Compound, Case, Theory, Remark, Result
B- and P-doped silica glass with B:P:Si = 3:2:14 (simulated as Si28B6P4O75), "reaction P-O + H2S → P-SH + H-O of one molecule with one P-O bond, local environment of one typical 1.56 Å bond: 4 O around the attacked P, 1 P and 1 Si around the departing O, with a 134° bond angle at the latter", r2SCAN+rVV10, this method missed its lab check on reaction energies; the glass is a bond-switching model, energy of the product minus that of the free molecule plus the empty glass 0.68 eV
"dissociation of adsorbed SiH4 into adsorbed SiH3 and H on the Ni-covered, Si-terminated NiSi2(111) surface (13.0 Ni nm⁻²)", 1.15 nm² of surface per periodic cell, RPBE//rev-vdW-DF2, not checked against measurements, "reaction energy E_rxn, non-interacting separate adsorbates -0.31 eV"
reaction Ta((CH3)3CN)(N(CH3)2)2(NH2)* + H* → Ta((CH3)3CN)(N(CH3)2)(NH2)* + HN(CH3)2* on N-terminated ε-TaN(10-11), -, rev-vdW-DF2, this method puts whole depositions too far uphill, "reaction energy E_rxn, non-interacting separate adsorbates -0.03 eV"
the reaction HCOOH* → COOH* + H* on Ir(211) precovered with 12.8 F per nm², 1.09 nm² cell, r2SCAN+rVV10//rev-vdW-DF2, not checked against measurements, "reaction energy E_rxn, non-interacting separate adsorbates 0.05 eV"